At the rVV10 level, a 2D sheet of LaI3 (Cmcm, no. 63) (2 ML) shows a valence band maximum below the vacuum level of 6.02 eV.